DFT (r2SCAN) run on Zr₂MnAg in #123 finished: ⟨V_Bader⟩(Zr) = 17.4 Å^3, ⟨V_Bader⟩(Mn) = 19.3 Å^3, ⟨V_Bader⟩(Ag) = 23.3 Å^3
DFT (r2SCAN) run on Cs₅TlF₆ in #12 finished: ⟨V_Bader⟩(Cs) = 35.4 Å^3, ⟨V_Bader⟩(Tl) = 31.5 Å^3, ⟨V_Bader⟩(F) = 17.5 Å^3
DFT (r2SCAN) run on Sr₃Ag₄Zn₄ in #71 finished: ⟨V_Bader⟩(Sr) = 20.6 Å^3, ⟨V_Bader⟩(Ag) = 27.6 Å^3, ⟨V_Bader⟩(Zn) = 23.0 Å^3
r2SCAN+rVV10 run on Ba₃BiP in #62 finished: ⟨V_Bader⟩(Ba) = 33.9 Å^3, ⟨V_Bader⟩(Bi) = 70.5 Å^3, ⟨V_Bader⟩(P) = 43.7 Å^3
DFT (r2SCAN) run on BaMg5Ge2 in Immm finished: ⟨V_Bader⟩(Ba) = 30.1 Å^3, ⟨V_Bader⟩(Mg) = 11.8 Å^3, ⟨V_Bader⟩(Ge) = 49.0 Å^3
DFT (r2SCAN) run on alpha-tungsten monoboride finished: ⟨V_Bader⟩(W) = 12.7 Å^3, ⟨V_Bader⟩(B) = 7.9 Å^3
DFT (r2SCAN) run on MnNiPdAl in #216 finished: ⟨V_Bader⟩(Mn) = 10.8 Å^3, ⟨V_Bader⟩(Ni) = 15.1 Å^3, ⟨V_Bader⟩(Pd) = 20.4 Å^3, ⟨V_Bader⟩(Al) = 7.0 Å^3
DFT (r2SCAN) run on CaZnO₂ in #62 finished: ⟨V_Bader⟩(Ca) = 11.2 Å^3, ⟨V_Bader⟩(Zn) = 10.0 Å^3, ⟨V_Bader⟩(O) = 13.2 Å^3
r2SCAN+rVV10 run on C19H14Cl3N2ORh in P-1 finished: ⟨V_Bader⟩(N) = 14.1 Å^3, ⟨V_Bader⟩(H) = 6.1 Å^3, ⟨V_Bader⟩(Rh) = 17.4 Å^3, ⟨V_Bader⟩(C) = 9.9 Å^3, ⟨V_Bader⟩(O) = 18.8 Å^3, ⟨V_Bader⟩(Cl) = 31.6 Å^3
DFT (r2SCAN) run on AgNbF₆ in #132 finished: ⟨V_Bader⟩(Ag) = 20.1 Å^3, ⟨V_Bader⟩(Nb) = 8.5 Å^3, ⟨V_Bader⟩(F) = 14.7 Å^3
r2SCAN+rVV10 run on C₈H₇NO₃ in #7 finished: ⟨V_Bader⟩(C) = 9.0 Å^3, ⟨V_Bader⟩(H) = 4.9 Å^3, ⟨V_Bader⟩(O) = 16.8 Å^3, ⟨V_Bader⟩(N) = 13.3 Å^3
DFT (r2SCAN) run on ordered Mg₀.₈Zn₀.₂Pt₃ in #123 finished: ⟨V_Bader⟩(Mg) = 4.9 Å^3, ⟨V_Bader⟩(Pt) = 18.2 Å^3, ⟨V_Bader⟩(Zn) = 9.8 Å^3
DFT (r2SCAN) run on K₂GeS₆O₂₁ in #147 finished: ⟨V_Bader⟩(K) = 20.5 Å^3, ⟨V_Bader⟩(Ge) = 5.9 Å^3, ⟨V_Bader⟩(S) = 3.9 Å^3, ⟨V_Bader⟩(O) = 16.8 Å^3
DFT (r2SCAN) run on Ca₃Au₂Ga₄ in #12 finished: ⟨V_Bader⟩(Ca) = 13.7 Å^3, ⟨V_Bader⟩(Au) = 30.6 Å^3, ⟨V_Bader⟩(Ga) = 22.8 Å^3
r2SCAN+rVV10 run on Y₆Te₅Se in #12 finished: ⟨V_Bader⟩(Y) = 17.2 Å^3, ⟨V_Bader⟩(Te) = 40.5 Å^3, ⟨V_Bader⟩(Se) = 32.5 Å^3
DFT (r2SCAN) run on ScNiIn₂ in #139 finished: ⟨V_Bader⟩(Sc) = 11.8 Å^3, ⟨V_Bader⟩(Ni) = 16.7 Å^3, ⟨V_Bader⟩(In) = 23.6 Å^3